Calculated properties

Calculations on Bi7AsSe4 (P3m1) with r2SCAN (remark: doubtful) yield a density of states within about 0.4 eV of the Fermi level of 0.426 states/eV per atom. With PBE, we obtain for a nanosheet of platinum diselenide (remark: doubtful: the average over energy may be far from the value at the Fermi level itself, and can even change the other way) a density of states within about 0.4 eV of the Fermi level of 0.015 states/eV per atom. Calculations on Re_Nb in WNbSi4 (C2/m, No. 12) (1-in-6 replacement) with LDA yield a density of states within about 0.4 eV of the Fermi level of 0.246 states/eV per atom. With SCAN, we obtain for Hf2ZrTiSi4 (Pm, No. 6) (with +4.5% equibiaxial strain parallel to (001) in the ordered crystal's frame) a density of states within about 0.4 eV of the Fermi level of 0.301 states/eV per atom. Calculations on N_O in InCu3O2 (R-3m, No. 166) (1-in-8 replacement) with PBEsol (remark: doubtful) yield a density of states within about 0.4 eV of the Fermi level of 0.158 states/eV per atom. Calculations on Ti2SiGe3 (P2/c, No. 13) with PBE yield a density of states within about 0.4 eV of the Fermi level of 0.368 states/eV per atom. With PBE+rVV10L, we obtain for rock-salt TaC (Fm-3m) (remark: doubtful) a density of states within about 0.4 eV of the Fermi level of 0.302 states/eV per atom. Calculations on InGa2As2Sb (P3m1, No. 156) with BLYP yield a density of states within about 0.4 eV of the Fermi level of 0.067 states/eV per atom. With PBE, we obtain for Pd2GeSi (P21/m, No. 11) a density of states within about 0.4 eV of the Fermi level of 0.268 states/eV per atom. With LDA, we obtain for P_C in HfZrC2 (R-3m, No. 166) (1-in-14 replacement) a density of states within about 0.4 eV of the Fermi level of 0.164 states/eV per atom. With PBEsol, we obtain for Cd_Al (next to 12 Al) in ZnAl2 (P-3m1, No. 164) (1-in-16 replacement) a density of states within about 0.4 eV of the Fermi level of 0.372 states/eV per atom. With PBEsol, we obtain for neutral V_Th in ThSiS (I4/mmm, No. 139) (periodic cell with 30 atoms) a density of states within about 0.4 eV of the Fermi level of 0.334 states/eV per atom. Calculations on neutral V_Ti in cubic titanium hydride (periodic cell with 48 atoms) with r2SCAN yield a density of states within about 0.4 eV of the Fermi level of 0.382 states/eV per atom. Calculations on CoNiAg2Cu4 (P4/nmm) with LDA yield a density of states within about 0.4 eV of the Fermi level of 0.812 states/eV per atom, a spin polarisation near the Fermi level of -46.04 % and a largest spin moment on one atom of 1.262 μB. With PBE, we obtain for B_Si (site 9 of 9) in SnSi3 (P1, No. 1) (1-in-18 replacement) a density of states within about 0.4 eV of the Fermi level of 0.092 states/eV per atom. Calculations on Ir3Al (Pm-3m, No. 221) with r2SCAN yield a density of states within about 0.4 eV of the Fermi level of 0.876 states/eV per atom. Calculations on Mg_Ni (6-fold site) in trinickel tetrasulfide (I41/amd, No. 141) (1-in-12 replacement) with PBEsol yield a density of states within about 0.4 eV of the Fermi level of 0.583 states/eV per atom. Calculations on IrCo2 (P-3m1, No. 164) (with -0.8% equibiaxial strain applied parallel to (0001)) with r2SCAN yield a density of states within about 0.4 eV of the Fermi level of 0.923 states/eV per atom, a spin polarisation near the Fermi level of -30.19 % and a largest spin moment on one atom of 1.909 μB. Calculations on Sr2TiFeO6 (P4/mmm, No. 123) with PBEsol yield a density of states within about 0.4 eV of the Fermi level of 0.171 states/eV per atom, a spin polarisation near the Fermi level of -51.53 % and a largest spin moment on one atom of 2.523 μB. With PBE, we obtain for Al_Si (3-fold site) in Si2CGe (R3m, No. 160) ((0001) biaxial strain ε∥ = +0.5% (ordered-cell indexing), 12.5% Al) a density of states within about 0.4 eV of the Fermi level of 0.151 states/eV per atom. With BLYP, we obtain for O_N in NbW2C2N (P3m1, No. 156) (1-in-4 replacement) a density of states within about 0.4 eV of the Fermi level of 0.149 states/eV per atom. With PBEsol, we obtain for Ag_Au (next to 6 Ga and 3 Mg) in MgAuGa (P31m, No. 157) (1-in-9 replacement) a density of states within about 0.4 eV of the Fermi level of 0.287 states/eV per atom. Calculations on neutral B_i in post-perovskite calcium iridate (periodic cell with 30 atoms) with PBEsol yield a density of states within about 0.4 eV of the Fermi level of 0.409 states/eV per atom and a largest spin moment on one atom of 0.000 μB. With PBEsol, we obtain for PtSn4 (C2/c, No. 15) a density of states within about 0.4 eV of the Fermi level of 0.357 states/eV per atom. With PBE, we obtain for neutral C_Si (site 1 of 2) in Ge5Si2C (P3m1, No. 156) (periodic cell with 32 atoms) a density of states within about 0.4 eV of the Fermi level of 0.125 states/eV per atom. Calculations on Mn2PtNi5 (P4/mmm, No. 123) with MS2 yield a density of states within about 0.4 eV of the Fermi level of 0.597 states/eV per atom, a spin polarisation near the Fermi level of -3.54 % and a largest spin moment on one atom of 3.555 μB. With rVV10, we obtain for HfTiSi4 (P2/c, No. 13) a density of states within about 0.4 eV of the Fermi level of 0.334 states/eV per atom. Calculations on alpha-Fe2O3 (R-3c) with LDA yield a density of states within about 0.4 eV of the Fermi level of 1.262 states/eV per atom, a spin polarisation near the Fermi level of -26.83 % and a largest spin moment on one atom of 2.878 μB. When it is measured, the ordered moment is 5 μB (α, corundum, for Fe). With r2SCAN, we obtain for 3R-niobium disulfide (R3m, No. 160) a density of states within about 0.4 eV of the Fermi level of 0.692 states/eV per atom. With PBEsol, we obtain for neutral V_Zr (next to 6 N) in HfZr2CN2 (P3m1, No. 156) (periodic cell with 24 atoms) a density of states within about 0.4 eV of the Fermi level of 0.184 states/eV per atom. Calculations on delta-hafnium nitride with r2SCAN yield a density of states within about 0.4 eV of the Fermi level of 0.277 states/eV per atom. With r2SCAN+rVV10, we obtain for PtSSe (P3m1, No. 156) (remark: doubtful: it relaxed to a cell whose proportions differ from the given one's by over 8%) a density of states within about 0.4 eV of the Fermi level of 0.110 states/eV per atom.